amorphous In-Zn oxide (In:Zn = 1:3), Zn atom (bonded to 5 O; to 4 O without the defect; 3.95 Å from the defect) at an O vacancy holding one H (charge +1; as H on metal; the missing O was bonded to 1 In and 3 Zn; nearest metals In at 1.8 Å, Zn at 2.1 Å, Zn at 2.2 Å, Zn at 2.2 Å and In at 3.3 Å); DFT-r2SCAN (remark: not checked against measurements; a learned potential made the glass; without the cell's charged background, about 0.2 eV higher per unit of positive charge; with the core hole its sign may differ); Zn 1s BE shift (initial state only) vs. mean Zn BE of the defect-free film -0.34 eV; defect-induced initial-state shift in the Zn 1s binding energy of the same atom -0.16 eV
isolated Al adatom on Mo(211); r2SCAN+rVV10 (remark: the slab's magnetism may be an artefact); adatom–surface-atom exchange energy 0.477 eV
cubic diamond (carbon), O substitutional (O_C), spin state with total moment 0 μB for defect charge +2 and 1 μB for defect charge +1; HISS; configuration coordinate displacement ΔQ for the +2/+1 transition 1.51 amu^½ Å; maximum atomic displacement between charge states +2 and +1 0.28 angstrom
amorphous In-Zn oxide (In:Zn = 1:2), O atom (bonded to 4 Zn; 3.32 Å from the defect) at interstitial H (charge -1; as a hydroxyl; nearest metals Zn at 2.3 Å, Zn at 2.4 Å, In at 2.8 Å, Zn at 3.0 Å and In at 3.0 Å); DFT-r2SCAN (remark: such values missed their lab check; a learned potential made the glass; it may ionize in a larger cell; metals trap two of the electrons, and in HSE06 such forms are almost never as stable as charge +1); NQCC C_Q for ¹⁷O 2.44 MHz; η_Q 0.69
Al(C₂H₅)₃Cl adspecies on the Al termination of Ni₂Al₃(101̄1); rev-vdW-DF2; shortest C–Al bond length between adsorbate and surface 2.09 angstrom; shortest Cl–Al bond length between adsorbate and surface 2.49 angstrom; longest Al-C bond length in the adsorbate 2.31 angstrom; maximum C–C bond distance in the adsorbate 1.54 angstrom; internal Al-Cl bond length of the adsorbate 2.31 angstrom
gaseous ZnH(iPr), name: hydrido(isopropyl)zinc; binary-encounter-Bethe (BEB) theory on G0W0 levels//ωB97X-D3(BJ) (remark: not checked against measurements); E(σ_max) for electron-impact ionization 76 eV
organosilicate glass (SiCOH) with one methyl group to each Si (modelled as Si22C22O33H66), reaction Si-CH3 + H2S → Si-SH + CH4 of one molecule with one Si-CH3 bond, at one 1.85 Å bond picked as typical, with the attacked Si bonded to 3 O and 1 C, and the leaving C to 3 H and 1 Si at angles of 110°, 111° and 112° to the bond; rev-vdW-DF2 on r2SCAN+rVV10 geometries (remark: not checked against measurements; the glass is a bond-switching model); energy of the pre-reaction complex relative to the gas-phase molecule and the bare glass -0.39 eV
amorphous CaMgSi₂O₆ network, reaction Si-O + HF → Si-F + H-O of one molecule with one Si-O bond, at one typical 1.67 Å bond of the attacked SiO4 unit, leaving O shared by 2 Si and 1 Ca, its other bonds at 88° and 111° to this one; transition-state theory on r2SCAN+rVV10 (remark: not checked against measurements; a learned potential made the glass; other bonds change too; includes the molecule's move from another atom, where it may react more easily; rough, as the saddle's unstable mode wasn't resolved; no tunnelling or back reaction); log10 of the pre-exponential factor in s⁻¹ at 25 °C, including the zero-point contribution 12.0; log10 of the pre-exponential factor in s⁻¹ at 400 °C, including the zero-point contribution 12.4; log10 of the pre-exponential factor in s⁻¹ at 900 °C, including the zero-point contribution 12.6
Si–Si bond scission by OH⁻ in water for the silicon model cluster SiH₂F–SiH₃, 3 additional explicit water molecules, 1 M etchant, associative mechanism; r2SCAN-D4/SMD//B3LYP-D4 (remark: this method missed its lab check; the change with temperature is unreliable; rough, as its top isn't a saddle); common logarithm of the transition-state theory (TST) rate per bond per second in 1 molar etchant at 80 °C 7.0
gaseous VF, name: vanadium monofluoride; G0W0@ωB97X-D3(BJ)//ωB97X-D3(BJ) (remark: not checked against measurements); binding energy of occupied level 1, counted from the highest, with levels of like energy grouped 7.4 eV; binding energy of occupied level 2, counted from the highest, with levels of like energy grouped 8.6 eV; binding energy of occupied level 3, counted from the highest, with levels of like energy grouped 8.8 eV; binding energy of occupied level 4, counted from the highest, with levels of like energy grouped 13.5 eV; binding energy of occupied level 5, counted from the highest, with levels of like energy grouped 13.8 eV; binding energy of occupied level 6, counted from the highest, with levels of like energy grouped 14.1 eV
sapphire (aluminum(III) oxide), vacancy-Hf pair (V_O–Hf_Al), most stable geometry for each charge state; DD-r2SCAN (remark: the spin is unsure; not checked against measurements); (0/-1) CTL above the VBM 7.74 eV; linear pressure coefficient of ε(0/-1) − E_VBM 14 meV/GPa; d(E_C − E_T)/dp, 0/-1 level 37 meV/GPa
HfO2 (Pca21), La on Hf's site next to Ta on Hf's site, charge -3, spin 1/2, about C1 symmetry, nucleus: Hf with 7 O at 2.05 to 2.20 Å, 3.44 Å from the atom with the most spin; PBEsol on HSE06 geometries (remark: hardly checked against measurements for such a metal; the electron may be partly the host's own; the isotropic part lacks core polarization); isotropic hyperfine coupling constant of ¹⁷⁷Hf 32.2 MHz; dipolar ¹⁷⁷Hf hyperfine coupling constant T (A∥ = a_iso + 2T) -0.73 MHz
elementary step CH₂* → CH* + H* at the Co/Si-terminated (110) surface of CoSi₂; harmonic transition-state theory on optB88-vdW//rev-vdW-DF2 (remark: the same calculation in rev-vdW-DF2 missed its lab check on barriers; a much lower path may exist); log10 of the forward rate constant in s⁻¹ at 200 °C 0.6; log10 of the forward rate constant in s⁻¹ at 300 °C 2.8; log10 of the forward rate constant in s⁻¹ at 400 °C 4.4; log10 of the backward rate constant in site⁻¹ s⁻¹ at 300 °C and unit coverages 6.5
the aqueous cleavage of the Si-N bond of SiF3-N(CH3)2 (a cluster model of SiCN) by HF, 3 further explicit waters, etchant at 1 mol/L, associative path; DLPNO-CCSD(T)/CBS//B3LYP-D4 plus ωB97M-V/SMD solvation (remark: this method missed its lab check; rough, as its top isn't a saddle; ωB97M-V's Si-N barriers are far below those from measured etch rates); maximum Gibbs energy rise from the reactants or any minimum to a later transition state at 25 °C 63.4 kJ/mol; common logarithm of the transition-state theory (TST) rate per bond per second in 1 molar etchant at 25 °C 1.7
3C-SiC (F-43m) at a substitutional O doping level of 7.6×10²⁰/cm³ (1.56% of Si sites), periodically repeated neutral impurities of C_2v symmetry, r2SCAN lattice of the pure host, spin-orbit coupling not included; DFT-r2SCAN (remark: not checked against measurements); computed second-lowest majority-spin impurity band in the forbidden gap, mean energy relative to the valence band edge 0.49 eV; computed lowest energy of the second-lowest majority-spin impurity band in the forbidden gap, measured from the valence-band maximum 0.42 eV; computed top of the second-lowest in-gap impurity band (majority spin) vs. VBM 0.63 eV; filling of the second-lowest spin-majority impurity band within the gap 100 %; share on O of the second-lowest majority-spin impurity band in the gap 22 %; weight of the second-lowest majority-spin in-gap impurity band on the atoms neighboring O 43 %
perovskite BaTiO₃ supercell of 8 formula units with 2 Ba replaced by Gd and another 1 Ba removed, lowest-energy config. found, stress = 0, SG P4mm, pseudocubic a ≤ b ≤ c; DFT (LDA) (remark: the same calculation in PBEsol on the r2SCAN+rVV10 structure missed its lab check; functionals give different forms of the perovskite cell); high-frequency dielectric constant along a 6.18; ε_∞ (E ∥ b) 6.18; optical-frequency dielectric constant for E ∥ c 5.33
4H-carborundum, Sc-P pair (Sc_Si–P_Si), 4H polytype, charge +1, spin 1/2, on the quasi-cubic site of Si and the quasi-cubic site of Si, about C1 symmetry, nucleus: Si with 4 C at 1.86 to 1.90 Å, 1.88 Å from the atom with the most spin; r2SCAN on HSE06 geometries; net spin within the atom's Voronoi cell 0.002 electrons
amorphous form of Ga₂O₃, Ga atom (bonded to 4 O; to 5 O without the defect; 2.21 Å from the defect) at an O vacancy holding one H (charge -1; as H on metal; the missing O was bonded to 3 Ga; nearest metals Ga at 1.9 Å, Ga at 2.0 Å, Ga at 2.2 Å, Ga at 3.0 Å and Ga at 3.2 Å); DFT-r2SCAN (remark: such values missed their lab check; a learned potential made the glass; metals trap two of the electrons); ⁷¹Ga QCC (C_Q) 24.2 MHz; η_Q 0.68
niobium trialuminide (No. 139), vacancy-mediated Os diffusion, substitutional on the Al site, paired with an Al vacancy, chemical potentials limited by the elemental phases or spontaneous vacancy formation, competing compounds neglected; DFT-r2SCAN (remark: this method missed its lab check; diffusion in real samples may be far faster); diffusion activation energy at the equilibrium vacancy concentration under Nb-rich conditions 2.85 eV; diffusion activation energy at the equilibrium vacancy concentration under Al-rich conditions 3.49 eV
β-Si₃N₄(0001) surface terminated with 6.0 NH₂ and 6.0 NH per nm², band of the rock of NH2 bonded to Hf (one mode per cell) at the reacting site after the step N-HfCl2(NH2)* + NH3 → N-HfCl(NH2)2* + HCl (earlier: HfCl4 binds at N-H and loses Cl as HCl, then NH3 replaces the grafted group's Cl with NH2, releasing HCl), cell area 1.5 nm²; rev-vdW-DF2 (remark: such values missed their lab check in r2SCAN+rVV10; the product may have lower forms; less sure, as it couples to atoms that were held); harmonic vibrational wavenumber ν̃ 628 cm⁻¹
wurtzite AlN (P63mc), Os on Al's site, charge +3, spin 1, about C3v symmetry, nucleus: N with 4 Al at 1.87 to 1.98 Å, 2.91 Å from the atom with the most spin; DD-PBE0 on HSE06 geometries; isotropic ¹⁴N hfcc -1.03 MHz; nitrogen-14 anisotropic hyperfine parameter (A∥ − a)/2 0.00 MHz; ¹⁴N nuclear quadrupole coupling constant 0.68 MHz; net spin within the atom's Voronoi cell -0.008 electrons
Nb adatom on a free-standing 1H-MoSe₂ monolayer with two neighbouring V_Se2 column vacancies, top and bottom Se missing in each; RPBE on r2SCAN+rVV10 geometries (remark: the same calculation in r2SCAN+rVV10 missed its lab check; at its deepest site the atom has taken the place of one Mo, which it pushed off); E_ads at the most favorable site, referenced to the isolated atom, positive for binding 5.86 eV; energy of the lowest-energy site referenced to the adatom on the pristine sheet -4.16 eV
amorphous In-Ga-Zn-O (In:Ga:Zn = 1:3:2), Ga atom (bonded to 4 O; 3.06 Å from the defect) at interstitial H (charge -1; as H on metal; nearest metals Zn at 1.8 Å, In at 2.0 Å, Zn at 2.0 Å, Ga at 3.1 Å and Zn at 3.6 Å); DFT-r2SCAN (remark: not checked against measurements; a learned potential made the glass; usually not the lowest form at this charge; includes a lasting rearrangement of the glass; without the cell's charged background, about 0.2 eV higher per unit of positive charge; with the core hole its sign may differ); Ga 1s BE shift (initial state only) vs. mean Ga BE of the defect-free film -0.18 eV; defect-induced initial-state shift in the Ga 1s binding energy of the same atom 0.07 eV
Ir (Fm-3m), step along [1-12] on the (110) surface, unreconstructed, one layer high; LDA on rescaled PBEsol geometries (remark: the same calculation in r2SCAN+rVV10 missed its lab check; not converged with the slab's thickness or the k-mesh); E_step per unit length (extrapolated to L → ∞ from terrace widths L = 4.4–13.3 Å) 49.6 meV/Å
amorphous In-Ga-Zn oxide (In:Ga:Zn = 3:2:1), O atom (bonded to 2 Ga and 1 Zn at 1.82 to 1.96 Å), defect-free, quenched sample 6; LAK on r2SCAN geometries (remark: such values missed their lab check; a learned potential made the glass); NQCC C_Q for ¹⁷O 4.53 MHz
S solute at the Σ5(310)[001] STGB in fcc Au, replacing Au at the most open boundary site, coverage of one solute atom per 0.54 nm²; DFT-r2SCAN (remark: this method missed its lab check); solute segregation energy, referenced to a substitutional site in bulk Au (negative values favour segregation) -0.58 eV
H_fcc/Ru(0001) at θ_H = 1, N atom (bonded to 2 H and C, and to Ru of the surface; donating an H bond to O) of intact adsorbed (3-aminopropyl)triethoxysilane, at a coverage of 0.63/nm²; RPBE ΔSCF on r2SCAN+rVV10 geometries (remark: not checked against measurements; at best metastable, as a reacted form is lower); core-level N 1s binding-energy shift (relative to N bonded to 2 H and C in gaseous APTES, after adding the adsorbate-free surface's work function) -0.52 eV
reaction WBr5(g) + 15/17 (CH3)3CNH2(g) → W(s) + 20/17 CH3CCH(g) + 0.4412 N2(g) + 5 HBr(g); rev-vdW-DF2 (remark: this method missed its lab check, putting depositions too far uphill); ΔE_el for the reaction 5.05 eV; Gibbs reaction energy at 200 °C, all gases at 1 bar each 1.12 eV; Gibbs reaction energy at 300 °C, all gases at 1 bar each 0.44 eV; Gibbs reaction energy at 400 °C, all gases at 1 bar each -0.23 eV
amorphous gallium zinc oxide with an atomic Ga:Zn ratio of 1:2, O atom (of a hydroxyl; neighbours Ga at 1.94 Å (which has 3 O), Ga at 1.99 Å (5 O); H at 0.974 Å; 0.97 Å from the defect) at interstitial H (charge -1; as a hydroxyl; nearest metals Ga at 2.3 Å, Ga at 2.5 Å, Ga at 2.5 Å, Zn at 3.0 Å and Zn at 3.5 Å); LAK ΔSCF on r2SCAN geometries (remark: a learned potential made the glass; metals trap two of the electrons, and in HSE06 such forms are almost never as stable as charge +1; without the cell's charged background, about 0.2 eV higher per unit of positive charge); O 1s BE shift vs. mean O BE of the defect-free film 0.80 eV
amorphous In-Ga-Zn-O (In:Ga:Zn = 10:1:1), mean spectrum of 8 random O atoms, quenched, defect-free, sample ID 5, 1 eV broadening applied, energy calibrant: measured ZnO peak; r2SCAN with a full core hole (remark: such values missed their lab check; a learned potential made the glass); leading-edge position of the O K-edge XAS at σ_abs = 0.25 Mb 531.58 eV; intensity-weighted mean energy of the O K-edge absorption (528–548 eV) 538.27 eV; O K-edge XAS peak position (1st of 2 peaks) 533.5 eV; position of the 2nd of 2 oxygen K-edge absorption peaks 538.3 eV
the gas-phase oxidative addition MoHCp(CO)2 + H2O → MoH2Cp(OH)(CO)2; ωB97M-V//ωB97X-D3(BJ) (remark: this method missed its lab check on activation energies); enthalpy of activation at 298 K (singlet pathway, from separated reactants) 29.8 kJ/mol
monoclinic zirconium(IV) oxide, native Zr interstitial (Zrᵢ), spin state with total moment 0 μB for defect charge +4 and 1 μB for defect charge +3; HISS (remark: an unsure charge correction; such values missed their lab check); E_em^vert (e⁻ capture, initial q = +4) 1.71 eV; optical ionization energy (vertical) for electron detrapping from charge +3 3.52 eV